DFT results

C3H4NS⁺(aq), singlet; ligand, in any protonation state: thiazole by B3LYP-D4/C-PCM with 12 explicit outer waters -> average number of solute–outer water hydrogen bonds with the solute as donor 1, average number of solute–outer water hydrogen bonds with the solute as acceptor 0.0
ZrSiO4 in I41/amd, No. 141, Er substituting for Zr, best-case growth conditions for incorporation, μ_Er = -8.44 eV and μ_Zr = -9.29 eV with the elemental standard states as zero by r2SCAN with HSE06 band edges (remark: the guest's 4f shell is frozen; not checked against measurements) -> charge-state +1 formation energy (EF at the VB maximum) 2.27 eV, charge-state -1 formation energy (EF at the VB maximum) 2.90 eV, formation energy with the Fermi level at midgap -0.33 eV
dissociative (e,2e) ionization of gas-phase Ga(OH) to Ga⁺ and neutral OH by PBE0-D3(BJ)//ωB97X-D3(BJ) (remark: not checked against measurements) -> thermodynamic threshold (T = 0 K) 10.58 eV
rutile GeO2, P_i diffusion, path: the lowest for long-range travel, charge +3 by HSE (remark: not checked against measurements) -> diffusion energy barrier 2.92 eV, ΔVm (> 0 if the migration barrier rises under compression) -0.9 Å³, dE_m/dε for in-plane biaxial strain, (001) plane (ε > 0 in tension) 61 meV/%, min. dE_m/dε over orientations (uniaxial stress ∥ [100], tensile ε > 0) -36 meV/%, highest change in migration barrier per unit tensile strain over all orientations, uniaxial stress along [100] 70 meV/%
pristine Ru(0001), reaction [C6H6N]* + Ru(cymene)(chd) → [C6H6N]Ru(cymene)* + chd (Ru(cymene)(chd) = (1,3-cyclohexadiene)(p-cymene)ruthenium) at a full inhibitor layer of aniline (bound by aniline → C6H6N* + ½ H2; 1.9 per nm²), less one molecule per cell,, 1.57 nm² surface unit cell, gas-phase pressure of 10 Pa by transition-state theory on r2SCAN+rVV10 (remark: not checked against measurements; crowded by its periodic images; from a constrained structure, not a true saddle; the separated products may be too high; with estimated vibrations) -> log10(net TOF / s⁻¹) at 150 °C, without competing reactions -10.7, log10(net TOF / s⁻¹) at 250 °C, without competing reactions -6.1, log10(net TOF / s⁻¹) at 350 °C, without competing reactions -3.1
gaseous Si(NEt2)⁻, triplet, anion of: (diethylamido)silicon by B2GP-PLYP-D3(BJ)//ωB97X-D3(BJ) (remark: the singlet is spin-contaminated, so the true gap may differ much; a ground state's spin is unsure; more diffuse functions might bind the anion more) -> electronic energy difference (singlet minus triplet) 0.08 eV
clean RuAl(110), C atom (bonded to O and Cr, and to 2 Ru and Al of the surface; one of 4 alike) of intact adsorbed Cr(CO)6, θ = 1.00 nm⁻² by r2SCAN ΔSCF on r2SCAN+rVV10 geometries (remark: not checked against measurements; at best metastable, as a reacted form is lower) -> C 1s BE shift (adsorbate-free surface WF added, ref. C bound to O and Cr in Cr(CO)6 gas) -3.58 eV, initial-state part of the C 1s shift (relative to C bonded to O and Cr in gaseous Cr(CO)6, after adding the adsorbate-free surface's work function) -0.33 eV, final-state (screening) part of the C 1s shift (relative to C bonded to O and Cr in gaseous Cr(CO)6, after adding the adsorbate-free surface's work function) -3.25 eV
gas-phase reaction B(SiCl3)Cl2 → BCl2 + SiCl3 by ωB97M(2)//PBE0-D3(BJ) (remark: not checked against measurements) -> BDE at 298 K 367.8 kJ/mol
Rh growth on Rh(111) by thermal ALD, half-cycle A: RhF6, half-cycle B: H2, doses: 10 Pa for 2 s then 100 Pa for 10 s, with 5 s purges by a mean-field microkinetic model on optB88-vdW//rev-vdW-DF2 (worse than guessing on published processes) (remark: this model missed its lab check; saturation is unsure, as dense layers rebuild the surface; the window has gaps) -> T_low of the atomic layer deposition window, scanned from 50 to 400 °C 50 °C, ALD process window, max. temperature (50–400 °C scanned) 400 °C
interstitial O in amorphous In-Ga-Zn oxide (In:Ga:Zn = 1:3:2), at a site where it rests at charge 0 as a peroxide ion, with O bonded to Zn at 2.06 Å, In at 2.16 Å, Zn at 2.17 Å, and O bonded to Zn at 1.94 Å, Zn at 1.99 Å by r²SCAN (remark: a learned potential made the glass; not checked against measurements, and a related check on crystals missed; one site in one model) -> charge-state transition level (0/-2) referenced to the VBM 0.52 eV
aqueous cleavage of the Si-N bond of Si(OH)-NH at a corner of the cage Si4(NH)6, whose other corners bear H (a cluster model of silicon nitride) by acid hydrolysis with H3O⁺, 3 extra explicit H2O, [etchant] = 1 M, associative pathway by ωB97M-V/C-PCM//B3LYP-D4 (remark: this method missed its lab check; ωB97M-V's Si-N barriers are far below those from measured etch rates) -> activation free energy at 25 °C (largest rise from the reactants or any earlier minimum) 24.8 kJ/mol, decadic logarithm of the Eyring–Polanyi rate per bond in s⁻¹ at 25 °C with etchant at 1 mol dm⁻³ 8.4
amorphous Si3N4 with 4.3 F and 4.3 NH per nm², reaction HfCl4 → HfCl3* + Cl* (opening one of the surface's Si-N bonds), 1.16 nm² cell by rev-vdW-DF2//r2SCAN+rVV10 (remark: r2SCAN+rVV10 missed its lab check on barriers; its edge-sharing tetrahedra may be unusually reactive; one patch of a glass that a learned potential made; the saddle covers only part of the step; the slab has a lower form) -> ETS − EIS, with the adsorbed state as initial state (IS) 1.14 eV, saddle-point energy relative to the isolated reactants 0.35 eV
wurtzite Al0.67Sc0.33N alloyed with Ga at 16.7% of the cation sites, (0001) film, in-plane biaxial strain +2%, a single quasi-random Al24Sc16Ga8N48 configuration by r2SCAN+rVV10 (remark: the same calculation in HSE06 missed its lab check) -> calculated energy gap (counting any defect levels) 3.2 eV
bare Co(0001) surface, F atom (bonded to 3 Co of the surface; one of 2 alike) of reacted F2 (split into 2 × F (on Co)), θ = 1.19 nm⁻² by r2SCAN ΔSCF on r2SCAN+rVV10 geometries (remark: not checked against measurements; other products may be lower) -> F 1s core-level shift vs. F-bonded F in gaseous F2 (adsorbate-free surface work function added to the binding energy) -7.99 eV, initial-state term of ΔEB(F 1s) relative to F bonded to F in gaseous F2 (adsorbate-free work function φ added to the surface EB) -3.06 eV, final-state contribution ΔE_final to the F 1s BE shift from F bonded to a neighboring F in gaseous F2 (vacuum-referenced by adding the adsorbate-free surface's work function) -4.93 eV
Mo in Im-3m, No. 229, substitutional Mn on the Mo site at an edge dislocation with a ⟨100⟩ Burgers vector, slip vector ⟨100⟩ on (011), line sense along ⟨011⟩, one defect per 8.9 Å of dislocation length by GGA-PBEsol -> distance between Mn and its closest neighboring atom in the bulk 2.7 Å, net charge on the manganese atom from Löwdin population analysis, in the bulk 0.42 e, Hirshfeld moment on the Mn atom in the bulk crystal 2.05 μ_B
monoclinic HfO2(001) film on an amorphous SiO2 substrate, O atom (bonded to 1 H at 0.96 Å, 1 Si at 1.83 Å and 1 Hf at 2.19 Å; bonded to the added H; 0.7 Å into the amorphous SiO2 from the interface) at interstitial H (charge +1; 1.5 Å into the amorphous SiO2 from the interface) in a stack by PBEsol ΔSCF on HSE06 geometries (remark: atoms' shifts narrowly missed their lab check; one small model of the interface) -> O 1s core-level shift (CLS) referenced to the same atom in the defect-free cell 2.35 eV, contribution of initial-state effects to the oxygen 1s XPS shift compared with the same atom without the defect 1.80 eV, contribution of final-state screening to the oxygen 1s XPS shift compared with the same atom without the defect 0.55 eV